First-principles data

[r²SCAN] KLiO [Cmce]: elastic constant (C44) = 48.9 GPa, elastic constant (C55) = 8.1 GPa, elastic constant (C66) = 1.1 GPa
[r2SCAN+rVV10] Sr4Sb2O [P21/m]: elastic constant (C46) = -3.9 GPa